Calculated properties

[DD-RSH-CAM] Mg3CdTe4 (space group P-43m), B on Cd's site, an ordered alloy (remark: a further charge may be stable; this method missed its lab check): highest stable defect charge state = 1 e, lower limit of the stable charge states = -1 e
[r2SCAN + harmonic transition-state theory] an extra Cl atom in amorphous TaC, mean over cells, no tunneling (remark: not checked against measurements; a site's energy may be too low, if the glass itself settled; a most stable site has a host atom moved to another place, and a lower one may have been missed; an unconverged hop may be higher; mostly host atoms move at a saddle, so the prefactor is poor; leaves out a cell with no converged saddle; for H in metallic glasses such barriers are mostly above the measured ones; a learned potential made the glass; may be off by several orders of magnitude): diffusion coefficient at 25 °C as log₁₀(D/(m²/s)) = -73.4, diffusion coefficient at 100 °C as log₁₀(D/(m²/s)) = -60.1, diffusion coefficient at 400 °C as log₁₀(D/(m²/s)) = -36.6
[RPBE on rescaled rev-vdW-DF2 geometries] tantalum replacing one titanium atom 4.5 Å below the silicon-terminated (021) face of C49-TiSi₂, axes a < c < b (remark: the same calculation in rev-vdW-DF2 missed its lab check on pure metals; the real surface would probably be partly covered by its own adatoms): substitution energy of Ta for Ti relative to bulk Ta and bulk Ti = 0.53 eV
[HSE06 on r2SCAN geometries] La atom inserted into amorphous Zn₂SiO₄, charge +3, mean over cells (remark: not checked against measurements; a learned potential made the glass; a lower path may be missing): E_m for migration 10 Å away from the lowest-energy site = 3.71 eV
[LAK + Landauer transport] Ag-decorated Σ3 (111)[11̄0] STGB of BCC W, substituting for W, 2.87 solute atoms per nm² (remark: the same calculation in r2SCAN missed its lab check on pure metals' clean boundaries; the functionals differ widely on the added resistance; may not be converged): segregation-induced change in GB specific resistance = 0.22 fΩ m², specific resistance = 1.89 fΩ m², mean electron reflection probability = 58.2 %, G/A (Landauer) = 0.3078 ×10¹⁵ S/m²
[PBEsol ΔSCF on r2SCAN+rVV10 geometries] clean (112̄0) surface of the 4H polytype of SiC, surface C atom (bonded to 3 Si, and to Ga of the adsorbate; level with the adsorbate-free surface's top heavy atom) beside reacted GaMe3 (split into C2H6Ga (on C) and CH3 (on Si)), coverage 0.93 per nm² (remark: its lab check passed, but had no case like this; other products may be lower): binding energy E_b of the carbon 1s level with respect to the vacuum level of the surface without adsorbates (calibrated to one measured line) = 288.39 eV, C 1s CLS relative to the substrate component = 0.29 eV
[PBEsol on HSE06 geometries] β-Ga2O3 (space group C2/m), Hf on Ga's site next to a vacancy of Ga, charge 0, spin 1, on the Ga site with 4 O at a mean 1.84 Å and the Ga site with 4 O at a mean 1.84 Å, about C2h symmetry, nucleus: O with 4 Ga at 1.88 to 2.10 Å, 2.77 Å from the atom with the most spin, mean of 4 alike: ¹⁷O isotropic hyperfine coupling constant = -0.67 MHz, electron–nuclear dipolar coupling constant T for ¹⁷O (A∥ = A_iso + 2T) = -3.61 MHz, ¹⁷O NQCC = -2.14 MHz, Voronoi spin population of the atom = 0.042 electrons
[RPBE on rescaled r2SCAN geometries] titanium (space group P6₃/mmc), freestanding [21̄1̄0]-oriented nanowire, 0.61 nm in diameter,, 5 atoms per repeat (remark: partly reconstructed from the ideal cut): density of states at the Fermi level = 1.43 states/(eV atom)
[PBEsol in Quantum ESPRESSO on r2SCAN+rVV10 geometries] FE HfO₂(001) (Pca2_1) between Ni-terminated NiSi₂(001) plates with no voltage across them, 8 cation planes thick, fluorite-type NiSi2 strained to fit the film, abrupt single-domain model, polarization counted from cubic fluorite (remark: not checked against measurements; the electrode is strained by up to 6.7%): E_z in the film (+z along the out-of-plane polarization) = 3.1 MV/cm
[G0W0@ωB97X-D3(BJ)//ωB97X-D3(BJ)] gaseous AlCl2(hmds), name: (bis(trimethylsilyl)amido)dichloroaluminium (remark: not checked against measurements): E_B of occupied level 8 (numbered from the HOMO, degenerate levels grouped) = 12.2 eV, E_B of occupied level 9 (numbered from the HOMO, degenerate levels grouped) = 12.9 eV, E_B of occupied level 10 (numbered from the HOMO, degenerate levels grouped) = 13.2 eV, E_B of occupied level 11 (numbered from the HOMO, degenerate levels grouped) = 13.8 eV, E_B of occupied level 12 (numbered from the HOMO, degenerate levels grouped) = 14.1 eV, E_B of occupied level 13 (numbered from the HOMO, degenerate levels grouped) = 14.5 eV
[DFT (PBEsol)] cobalt (space group Fm3̄m), B step edge (close-packed, triangular microfacet) on the (111) face, unreconstructed, one layer high, from the vicinal (221) surface with terraces 7.1 Å wide (remark: such dipoles came out smaller than the few measured ones): dipole moment per step-edge period μ_step (positive for a work function decrease) = 0.220 D
[PBEsol ΔSCF on r2SCAN+rVV10 geometries] β-Si₃N₄(0001) slab terminated by 6.0 NH₂ and 6.0 NH per square nanometer of surface, C atom (in a molecule with no bond to the surface; bonded to N and 3 C; one of 2 alike) of intact adsorbed SiH2(NHtBu)2, coverage 0.67 per nm² (remark: not checked against measurements): core-level C 1s binding-energy shift (relative to C bonded to N and 3 C in gaseous SiH2(NHtBu)2) = -1.12 eV
[DFT (r2SCAN)] cubic boron arsenide (space group F4̄3m), Ti atom occupying a B lattice site (Ti_B), in its lowest form at each charge (remark: not checked against measurements): (+1/0) donor level above the valence band = 0.43 eV, pressure coefficient of ε(+1/0) − E_V = 38 meV/GPa, ∂(E_CBM − ε(+1/0))/∂P = -45 meV/GPa
[HSE06 ΔSCF on r2SCAN+rVV10 geometries] bare wurtzite ZnO(10-10), surface O atom (bonded to Zn, and to Si of the adsorbate; 0.6 Å above the adsorbate-free surface's top heavy atom) beside the adsorbed product of the step SiCl3* → SiCl2* + Cl* (earlier: Si2Cl6 dissociates at its bond to SiCl3; SiCl3 = trichlorosilyl), coverage 0.75 per nm² (remark: its lab check passed, but had no case like this; the product may have lower forms): binding energy E_b of the oxygen 1s level with respect to the vacuum level of the surface without adsorbates (calibrated to one measured line) = 535.90 eV, O 1s CLS relative to the substrate component = 0.53 eV
[r2SCAN+rVV10] Q³ α-cristobalite SiO₂(101) surface (4.9 SiOH nm⁻²), band of the skeletal bend at W bonded to five F and O (mixed with the torsion of OH bonded to Si; one mode per cell) at the reacting site after the step O-SiMe3* + WF6 → O-WF5* + SiMe3F (earlier: SiMe3(NMe2) binds at O-H and loses NMe2 as HNMe2), 1.6 nm² cell (remark: the product may have lower forms; less sure, as it couples to atoms that were held): contrib. of named motion to band = 74 %
[BEEF-vdW + harmonic transition-state theory on rescaled rev-vdW-DF2 geometries and vibrations] O diffusion into the Ru(101̄1) surface, the most weakly bound atom of an adsorbed layer of 4.5 O atoms/nm² (3 per cell), with the others left on the surface, from its most stable site on the surface to that up to 2.15 Å deep (remark: not checked against measurements): lg(k/s⁻¹) at 200 °C = -18.9, lg(k/s⁻¹) at 300 °C = -13.4, lg(k/s⁻¹) at 400 °C = -9.5
[rev-vdW-DF2] dissociation of adsorbed CO₂ into adsorbed CO and O on O-precovered Rh(211) (7.5 O atoms per nm²), 1.07 nm² cell (remark: the barrier may be too high, as the path starts above the reactants' lowest state; the layer rearranges into a higher form than its reference, and a lower one may exist): C-O bond length in the transition state (breaking bond) = 1.75 Å, rigid-slab imaginary frequency at the first-order saddle point, given as a positive number = 398 cm⁻¹, net atomic Bader charges summed over the adsorbate in the transition state = -0.70 e, ZPE correction to E_a,fwd = -0.06 eV
[hybrid DFT (HSE06)] anatase (titanium dioxide), N–N complex (N_O–N_O), charge +1, spin 1/2, about Cs symmetry (remark: this charge is never the stable one): total spin-up minus spin-down population of the N atoms = 0.71 electrons, total spin-up minus spin-down population of the O atoms = 0.08 electrons, total spin-up minus spin-down population of the Ti atoms = 0.21 electrons
[hybrid DFT (HSE06)] rutile SnO2 (space group P42/mnm), Os on Sn's site, net spin 3 μB at charge +1 and 2 μB at charge 0 (remark: such values missed their lab check): reorganization energy in charge state +1, from the optimized geometry of charge state 0 = 0.69 eV, Huang–Rhys factor S for relaxation in charge state +1 from the geometry of charge state 0 = 14, effective phonon frequency ħΩ for charge state +1 in the +1/0 configuration coordinate diagram = 40 meV, reorganization energy in charge state 0, from the optimized geometry of charge state +1 = 0.69 eV, Huang–Rhys factor S for relaxation in charge state 0 from the geometry of charge state +1 = 14, effective phonon frequency ħΩ for charge state 0 in the +1/0 configuration coordinate diagram = 40 meV
[binary-encounter-Bethe (BEB) theory on Hartree-Fock orbitals with an ωB97M-V threshold] gaseous pyrazine (remark: not checked against measurements): total ionisation cross section σ_ion for 10 eV electrons = 0.0339 Å², total ionisation cross section σ_ion for 12 eV electrons = 0.544 Å², total ionisation cross section σ_ion for 15 eV electrons = 1.56 Å²
[DFT (r2SCAN)] PtAl2 (space group Fm-3m), fluorite-type structure, in shear on (111) along [1-10], other stresses relaxed (remark: past the first instability in r2SCAN): E_strain at shear strain γ = 10.5% = 20.7 meV per atom, E_strain at shear strain γ = 11.4% = 23.6 meV per atom, E_strain at shear strain γ = 12.2% = 26.7 meV per atom, E_strain at shear strain γ = 14% = 32.4 meV per atom
[DD-RSH-CAM] MgZn7Se8 (space group F-43m), K on Zn's site, an ordered alloy, on the 4b site with 4 Se neighbours at a mean 2.47 Å (remark: a lower state may be missing; this method missed its lab check): (+1/0) donor level above the valence band = 0.52 eV, (+1/0) donor level below the conduction band = 2.68 eV, (0/−1) acceptor level above the valence band = 0.84 eV, (0/−1) acceptor level below the conduction band = 2.36 eV
[optB88-vdW//rev-vdW-DF2] AlH3(N(CH3)3) adsorbed on Al/Rh-terminated RhAl(110) precovered with 5.9 Cl per nm², 1.01 nm² cell (remark: the same calculation in rev-vdW-DF2 missed its lab check on clean surfaces; the layer rearranges into a higher form than its reference, and a lower one may exist; it may split as it lands): change in adsorption energy relative to the clean surface (positive = weaker binding) = 0.19 eV
[LAK with a full core hole on r2SCAN geometries] melt-quenched amorphous InGaZnO₄ (quench rate 3 K/ps), O atom (neighbours Ga at 1.82 Å (which has 4 O), Ga at 1.83 Å (4 O), Zn at 2.00 Å (4 O)), defect-free, quenched sample 7, 1 eV broadening, energy scale calibrated to ZnO's measured peak (remark: such values missed their lab check; a learned potential made the glass): E_onset (O K-edge, σ = 0.25 Mb) = 532.48 eV, center of gravity of the O K-edge absorption from 528 to 548 eV = 538.88 eV, 1st peak energy in O K-XANES (of 2 peaks) = 535.5 eV, energy of the 2nd of 2 maxima in the oxygen K-edge X-ray absorption spectrum = 537.8 eV